First-principles data

According to LDA, wurtzite GaN co-doped with Zn (33.3% of cation sites) and Ta (16.7% of cation sites) (zero external stress, random alloy modelled by one Ga₂₄Zn₁₆Ta₈N₄₈ SQS) (remark: not checked against measurements) has a κ_⊥ (static, perpendicular to c, fixed strain) of 11.89 and a static dielectric tensor component ε_33 at fixed strain of 14.92.